formula & symmetry & system & theory & remark & result \\
\hline
reaction 3 Ir(C2H4)2Cp(g) + 5 SiH3CH3(g) → Ir3Si5(s) + 3 CpH(g) + 17/2 C2H4(g) + 17/2 H2(g) & - & - & ωB97M(2) with measured sublimation enthalpies and rev-vdW-DF2's formation energy of the solid & the same calculation in ωB97M-V missed its lab check & ΔH$_{r}$ at 298 K 1.44 eV \\
Ti_In near the a-Al$_{2}$O$_{3}$/bixbyite In$_{2}$O$_{3}$(001) interface & - & in bixbyite In$_{2}$O$_{3}$, 3.7 Å from interface 1 & HISS & one site in one model; shallow levels aren't counted & charge state q of lowest formation energy for E$_{F}$ from VBM to CBM of bixbyite In$_{2}$O$_{3}$ 1 e \\
CH$_{3}$CCHC* → CH$_{2}$CCHC* + H* on Co/Si-terminated CoSi(100) & - & - & r2SCAN+rVV10//rev-vdW-DF2 & not checked against measurements; the slab's lower magnetic state isn't used & reaction energy with each species adsorbed separately 0.50 eV \\
α-SiO$_{2}$(0001) (quartz) with 9.7 geminal Si–OH groups per nm² & - & surface O atom (bonded to Si, and to Zr of the adsorbate; accepting an H bond from O; 0.3 Å above the adsorbate-free surface's top heavy atom) beside reacted Zr(NEtMe)4 (turned into C12H33N4Zr (with H from the slab, on O)), at a coverage of 0.70/nm² & r2SCAN+rVV10 & other products may be lower & d(O–Si) 1.61 Å; bond length between surface O and adsorbate Zr 2.26 Å; H···A contact length of the accepted hydrogen bond (D = O) 1.58 Å \\
intermediate complex on the reactant side of the transition state for the gas-phase insertion TaCl$_{5}$ + SiCl$_{2}$ → Ta(SiCl$_{3}$)Cl$_{4}$ & - & 2S+1 = 1 & PW6B95-D3(BJ)//ωB97X-D3(BJ) & not checked against measurements & ΔH(298 K) relative to separated reactants -56.6 kJ mol⁻¹ \\
zirconium trialuminide & I4/mmm, #139 & point defect V$_{Al}$, Al(4d) site in the D0_23 phase & RPBE + defect scattering theory & not checked against measurements & orientationally averaged specific residual resistivity (dilute limit) 16.0 μΩ cm per at.% \\
Ga–P bond cleavage in Ga(OH)$_{2}$(H$_{2}$O)-PH$_{2}$ (a cluster model of GaP) by HBr in aqueous solution & - & 3 additional explicit water molecules, 1 M preassociated etchant, incoming ligand binds to the metal first & LC-ωPBE-D3(BJ)/SMD//B3LYP-D4 & this method missed its lab check; the metal has fewer neighbors than in many solids, so may react far more easily than its film; the metal may hold too few waters; ωB97M-V's barriers on metals are below measured ones & Gibbs energy of activation at 25 °C taken as the largest increase from the reactants or any preceding minimum 61.0 kJ mol⁻¹; log10 of the Eyring rate constant per bond (s⁻¹) at 25 °C and 1 M preassociated etchant 2.1 \\
the gas-phase dissociation GeMe(OMe)2 → GeMe(OMe) + OCH3 & - & - & ωB97M-V//ωB97X-D3(BJ) & not checked against measurements & BDE at 0 K 2.03 eV \\
amorphous Al2O3 with 7.2 F per nm² & - & reaction F* + SiMe3(NMe2) → NMe2* + SiMe3F (SiMe3(NMe2) = (dimethylamino)trimethylsilane), 1.11 nm² cell, gas at 10 Pa & transition-state theory on r2SCAN+rVV10 & this method missed its lab check on sticking probabilities; one patch of a glass that a learned potential made; other bonds change too; the slab has a lower form & Arrhenius parameter E$_{a}$ for the rate constant from the adsorbed state at 250 °C 1.86 eV; log10 of the attempt frequency for reaction from the adsorbed state in s⁻¹ at 250 °C 13.3; base-10 logarithm of the unimolecular rate constant from the adsorbed state in s⁻¹ at 250 °C -4.6; log10 of the reverse rate constant in s⁻¹ at 250 °C 7.4; log10 of the reactive sticking probability at 250 °C -7.7 \\
baddeleyite-type hafnium oxide & - & point defect Mn$_{Hf}$, charge -2, spin 5/2, about C1 symmetry, nucleus: O with 2 Hf at 1.98 to 1.99 Å and 1 Mn at 2.24 Å, 2.24 Å from the atom with the most spin & hybrid DFT (HSE06) & - & ¹⁷O HFC principal value A$_{ii}$ (lowest in magnitude) -5.21 MHz; principal component of A(¹⁷O) with the second-largest magnitude -5.50 MHz; largest-magnitude principal value of the ¹⁷O hyperfine tensor -9.44 MHz; core spin-polarisation contribution to A$_{iso}$(¹⁷O) 0.76 MHz \\
PdBi & P6$_{3}$/mmc, #194 & - & DFT (r2SCAN) & not checked against measurements & (ħω_p,a)² 52.7 eV²; square of the intraband plasma energy along the c axis 43.2 eV² \\
gas-phase oxidative addition Ru(tmm)(CO)2 + CH3CH2I → Ru(C2H5)(tmm)I(CO)2 & - & tmm: trimethylenemethane & PW6B95-D3(BJ)//ωB97X-D3(BJ) & the same calculation in ωB97M-V missed its lab check on activation energies; backside and radical paths weren't searched & enthalpic barrier at 298 K from infinitely separated reactants along the singlet reaction path 51.5 kJ mol⁻¹ \\
gas-phase reaction Ge(NMe2)4 + HF → GeF(NMe2)3 + HNMe2 & - & - & PBE0-D3(BJ) & not checked against measurements & ΔH$_{rxn}$ at 298 K -58.0 kJ mol⁻¹; entropy of reaction at 298 K and 1 bar 51 J/(mol K) \\
interstitial Li in amorphous MgSiO$_{3}$ & - & Fermi energy at midgap & DFT (r2SCAN) & not checked against measurements; a learned potential made the glass & most stable charge state 1 e \\
cyclo[CH$_{2}$CHCHCHCHCHCHCH]_ad + O_ad → cyclo[CCHCH$_{2}$CHCHCHCHCH]_ad + OH_ad on the (111) surface of Cu & - & - & rev-vdW-DF2 & this method missed its lab check & ΔE‡ from the separately adsorbed reactants 0.97 eV \\
amorphous phase of InGaZnO$_{4}$ (3 K/ps quench) & - & In atom (with a share of the trapped electrons; neighbours O at 2.17, 2.20 and 2.31 Å; nearest metal In at 3.01 Å; 1.66 Å from the defect) at an O vacancy (charge 0; the missing O was bonded to 3 In; nearest metals In at 1.7 Å, In at 2.1 Å, In at 2.4 Å, Ga at 2.9 Å and Ga at 3.5 Å) & HSE06 on r2SCAN geometries & such values missed their lab check, which had only other elements; a learned potential made the glass & ¹¹⁵In quadrupolar coupling constant C_Q -430 MHz; electric field gradient asymmetry parameter 0.37 \\
4H-silicon carbide & - & point defect Al$_{C}$, 4H, hexagonal carbon site, -1 charge state, defect density 1e20 cm⁻³, electron-phonon scattering neglected, isotropic average & PBEsol (partly with r2SCAN force constants) + T-matrix and Boltzmann transport & the same calculation in r2SCAN missed its lab check on dopants that give free carriers; the defect's scattering is probably a little low; from a small supercell, whose images affect the defect strongly & relative reduction in κ$_{ph}$ (300 K) 57 %; 300 K thermal resistivity rise due to defects 3.1 m K/kW \\
Al(CH$_{3}$)$_{3}$_ads → Al(CH$_{3}$)$_{2}$_ads + CH$_{3}$_ads on the Ru(0001) slab (areal density of preadsorbed CH$_{3}$ = 5.9 nm⁻²) & - & A = 1.02 nm² & RPBE//rev-vdW-DF2 & the layer rearranges into a higher form than its reference, and a lower one may exist & E$_{a}$,app (from the gas-phase reactant) 0.91 eV \\
two-atom system of uncharged Ti and Zr in free space & - & zero of energy at infinitely separated atoms, lowest electronic state obtained & scalar-relativistic CCSD(T) & not checked against measurements; less sure, as one determinant describes the pair poorly & two-body interaction energy at 1.6 Å separation 3.876 eV; two-body interaction energy at 2 Å separation -1.304 eV \\
β-Si$_{3}$N$_{4}$(0001) with 6.0 OH/nm² and 6.0 NH/nm² & - & bis(cyclopentadienyl)dimethylhafnium adsorbed, supercell area of 1.50 nm² & r2SCAN+rVV10 & not checked against measurements; the slab has a lower form & adsorption energy of the intact molecule, negative when bound -0.70 eV \\
amorphous In-Ga-Zn-O (In:Ga:Zn = 5:1:6) & - & O atom (bonded to 1 In, 1 Ga and 1 Zn; 2.83 Å from the defect) at interstitial H (charge -1; as H on metal; nearest metals Zn at 1.7 Å, In at 2.0 Å, In at 2.8 Å, In at 3.0 Å and Zn at 3.1 Å) & HSE06 on r2SCAN geometries & such values missed their lab check; a learned potential made the glass; usually not the lowest form at this charge & C_Q(¹⁷O) -3.55 MHz \\
titanium carbide & Fm$\bar{3}$m, #225 & random substitution of carbon by hydrogen, 2.9 defects per 100 lattice sites, i.e. 6% of the C sublattice & DFT-PBEsol & - & smallest nearest-neighbour separation between hydrogen atoms 2.96 Å; shortest H–C distance 2.96 Å; shortest H–Ti distance 2.06 Å; smallest nearest-neighbour separation between carbon atoms 2.99 Å; shortest C–Ti distance 2.02 Å; smallest nearest-neighbour separation between titanium atoms 2.91 Å \\
hexagonal lanthanum oxide & P$\bar{3}$m1, #164 & point defect Cr$_{La}$ & r2SCAN with HSE06 band edges & less sure for a partly filled d or f shell; r2SCAN misplaces the host's 4f levels; the host's gap may be too narrow; this method missed its lab check & ε(+3/+2) − E$_{v}$ 1.41 eV; E$_{c}$ − ε(+3/+2) 3.87 eV; ε(+2/+1) − E$_{v}$ 1.67 eV; E$_{c}$ − ε(+2/+1) 3.62 eV \\
CuAl & C2/m & Cu vacancy, site of multiplicity 4 and symmetry m, lowest such form found, cell with β = 125° & DFT (r2SCAN) & - & defect relaxation volume (100-site supercell) -4.1 Å³ \\
(101) Rh$_{2}$Si surface & Pnma, #62 & outer planes as cut: Rh/Rh/Rh/Si at depths of 0.0/0.2/0.4/0.7 Å, number 1 by rising energy of 2 such terminations, which differ deeper down, axes: 5.5 × 3.9 × 7.4 Å & RPBE//rev-vdW-DF2 & not checked against measurements & E$_{vac}$ − E$_{F}$ 4.4 eV \\
process SnS(g) + e⁻ → Sn⁺(g) + S(g) + 2e⁻ & - & - & r2SCAN-D4//ωB97X-D3(BJ) & not checked against measurements & thermochemical threshold at 0 K 12.17 eV \\
w-aluminum nitride & - & point defect Al$_{N}$, charge +1, spin 3/2, about C3v symmetry, nucleus: Al with 3 N at 1.85 to 1.86 Å and 1 Al at 2.37 Å, 2.37 Å from the atom with the most spin, mean of 3 alike & r2SCAN on HSE06 geometries & - & e²qQ/h of ²⁷Al 7.48 MHz; atomic spin population (Voronoi partitioning) 0.237 electrons \\
two-atom system of uncharged B and Na in free space & - & zero of energy at infinitely separated atoms, lowest electronic state obtained & scalar-relativistic Hartree-Fock & not checked against measurements & two-body interaction energy at 2 Å separation 0.452 eV; two-body interaction energy at 2.2 Å separation -0.102 eV \\
the reaction Rh(acac)(cod)* → Rh(cod)* + acac* on Rh(111) precovered with 5.1 H per nm² & - & 1.57 nm² cell, acac: acetylacetonate, cod: 1,5-cyclooctadiene & harmonic transition-state theory on r2SCAN+rVV10//rev-vdW-DF2 & the same calculation in rev-vdW-DF2 missed its lab check on clean surfaces' barriers; DFT didn't follow the whole path; an earlier saddle may be higher; the slab's lower magnetic state isn't used; may be too fast, as any rise to the separated fragments isn't counted & log10 of the forward rate constant in s⁻¹ at 200 °C 9.2; log10 of the forward rate constant in s⁻¹ at 300 °C 10.0; log10 of the forward rate constant in s⁻¹ at 400 °C 10.5; base-10 logarithm of the reaction probability per incident gas molecule at 300 °C, if not blocked by the layer 0.0 \\
Br-atom loss on electron ionization of gaseous WO$_{2}$Br$_{2}$ (products: WO$_{2}$Br⁺ + Br + 2 e⁻) & - & - & PBE0-D3(BJ)//ωB97X-D3(BJ) & not checked against measurements & thermochemical threshold at 0 K 13.32 eV \\
diamond cubic silicon & - & point defect N$_{Si}$, total magnetic moment 1 μB for q = 0 and 0 μB for q = -1 & DD-r2SCAN & such values missed their lab check & PL FWHM (0 K, hole capture, initial charge -1) 0.20 eV \\
AlBr adsorbate on W(110) & - & - & detailed balance with unit sticking on r2SCAN+rVV10//rev-vdW-DF2 & the same calculation in rev-vdW-DF2 missed its lab check on binding energies & log₁₀ of the desorption rate coefficient in s⁻¹ at 200 °C -19.6; log₁₀ of the desorption rate coefficient in s⁻¹ at 300 °C -13.5; log₁₀ of the desorption rate coefficient in s⁻¹ at 400 °C -9.2 \\